Formula	Symmetry	System	Theory	Result
V2Pt3	I4/mmm	-	PBEsol	lowest zone-center optical phonon frequency (negative if imaginary) 72.43 cm^-1
LiSnBr3	Cmc21	sheet, 1 layer	MS2	electron affinity χ 3.50 eV